At the r²SCAN+rVV10 level, La6Co2Pt (P-31m) shows an interband ε2 at 3 eV of 11 and an interband ε2 at 5 eV of 4.8.
According to r²SCAN, AlGe (Cm, no. 8) has a NN Al–Ge separation of 2.49 Å.
At the r²SCAN level, ZrPdCuIn (F-43m, no. 216) shows a formation energy of -0.5 eV atom⁻¹.
At the r²SCAN+rVV10 level, HfSbTe (Immm, no. 71) shows a small-sphere absorption in water over the 400–700 nm range of 11 μm²/μm³ and a small-sphere absorption in water over the 700–1350 nm range of 4.8 μm²/μm³.
According to r²SCAN+U, Cr3BO6 (Pnma, no. 62) has a G of 123 GPa, an elastic modulus (E) of 311 GPa, a Poisson's ratio σ of 0.26, a D_calc of 4.74 g cm⁻³, a bulk modulus under hydrostatic loading of 219 GPa and a universal anisotropic index of 0.11.
According to r²SCAN+U, Ni2PdTiO6 (R3, no. 146) has a density-of-states mass of conduction electrons of 7.9 m_e, an effective density of states in the conduction band at 300 K of 5.6e+20 cm^-3, an energy separation to the next conduction band of the same spin of 0.00 eV, an exchange splitting between the conduction band minima of the two spin channels of 0.00 eV, a hole effective mass mp* of 5.5 m_e and a hole density-of-states effective mass of 9.7 m_e.
At the r²SCAN level, Pa4NpO10 (R-3m, no. 166) shows an average Bader charge of Pa of 2.76 e, an average Bader charge of Np of 2.24 e and an average Bader charge of O of -1.33 e.
According to r²SCAN, Sc3Zr2N4 (R-3m, no. 166) has a bare plasma frequency ωpl of 3.47 eV, a √⟨v_F²⟩ of 4.36 ×10⁵ m/s, a product of resistivity and mean free path of 18.6 ×10⁻¹⁶ Ω m², a ħω_p,min of 1.63 eV, an ωp,max of 4.09 eV and a figure of merit ρλ along the optimal transport axis of 13.5 ×10⁻¹⁶ Ω m².
According to r²SCAN+U, Ti2V2O7 (P1, no. 1) has a molecular-field ordering temperature of 614 K, a Weiss constant θ of 614 K and an energy span of the magnon dispersion of 317 meV.
At the r²SCAN level, ScTaRu (I4/mmm, no. 139) shows a wavelength at the reflectance minimum of 570 nm and a dip reflectance of 51 %.
At the r²SCAN level, ZrVB3 (Cmcm, no. 63) shows an abs(CQ) for V of 6.15 MHz and a highest zero-field quadrupole resonance frequency of the V nuclei of 1.27 MHz.
At the r²SCAN level, CaTi3Bi4 (Fmmm, no. 69) shows a real part ε1 of the complex permittivity for 633 nm light of 0.43 and an ε″(633 nm) of 21.
According to r²SCAN, WPdPt6 (P4/mmm, no. 123) has an average Bader charge of W of 1.49 e, an average Bader charge of Pd of 0.08 e and an average Bader charge of Pt of -0.26 e.
According to r²SCAN, Sr2Ru2As2N (C2/m, no. 12) has an interband ε2 at 0.5 eV of 40, an interband ε2 at 0.75 eV of 19, an interband ε2 at 1 eV of 18, an interband ε2 at 1.25 eV of 19, an interband ε2 at 1.5 eV of 20 and an interband ε2 at 2 eV of 12.
According to r²SCAN, Ag2BiF6 (C2/m, no. 12) has an Ag 4d electron count per atom (filled states) of 9.6, an occupied Ag 4d band centre relative to the VBM of -1.60 eV, a Bi 6s electron count per atom (filled states) of 1.9, an occupied Bi 6s band centre relative to the VBM of -8.10 eV, a Bi 6p electron count per atom (filled states) of 0.9 and an occupied Bi 6p band centre relative to the VBM of -4.77 eV.
According to r²SCAN, TmCo3P2 (Pmmn, no. 59) has a Tm 5d partial density of states at the Fermi level per eV per Tm atom of 0.46, a Co 3d partial density of states at the Fermi level per eV per Co atom of 0.53 and a P 3p partial density of states at the Fermi level per eV per P atom of 0.17.
According to r²SCAN, ZrAuZn (P63/mmc) has a bare plasma frequency ωpl of 5.23 eV, a √⟨v_F²⟩ of 6.37 ×10⁵ m/s, a product of resistivity and mean free path of 11.8 ×10⁻¹⁶ Ω m², a ħω_p,min of 3.45 eV, an ωp,max of 7.62 eV and a figure of merit ρλ along the optimal transport axis of 5.81 ×10⁻¹⁶ Ω m².
According to r²SCAN, ScPd14In (P4/mmm) has a density of states at the Fermi level of 0.96 per eV per atom.
At the r²SCAN+rVV10 level, CaPb3S4 (Cmmm) shows a calculated bandgap of 0.8 eV.
At the r²SCAN+rVV10 level, Cs2ReBr2Cl4 (I4/mmm) shows a NN Re–Cl separation of 2.37 Å, a NN Re–Br separation of 2.52 Å and a NN Cs–Cl separation of 3.64 Å.
At the r²SCAN level, Ca2Ni6BP (R-3m, no. 166) shows a small-sphere absorption in water over the 400–700 nm range of 25 μm²/μm³ and a small-sphere absorption in water over the 700–1350 nm range of 5.7 μm²/μm³.
According to r²SCAN+U, BiCrUO6 (P-31c, no. 163) has a Bi 6s electron count per atom (filled states) of 1.9, an occupied Bi 6s band centre relative to the VBM of -8.36 eV, a Bi 6p electron count per atom (filled states) of 1.2, an occupied Bi 6p band centre relative to the VBM of -4.27 eV, a Cr 3d electron count per atom (filled states) of 4.1 and an occupied Cr 3d band centre relative to the VBM of -2.04 eV.
At the r²SCAN+U level, Sr2NiUO6 (P21/c, no. 14) shows an elastic stiffness constant C11 of 205 GPa, an elastic stiffness constant C12 of 98.7 GPa, an elastic stiffness constant C13 of 102 GPa, an elastic stiffness constant C22 of 187 GPa, an elastic stiffness constant C23 of 90.7 GPa and an elastic stiffness constant C33 of 200 GPa.
According to r²SCAN+rVV10, Fr2Pt3S4 (Fmmm, no. 69) has an effective electron mass in the a direction of 0.68 m_e, an effective mass of electrons along the crystallographic b axis of 1.3 m_e and an electron m* (∥ c) of 2.5 m_e.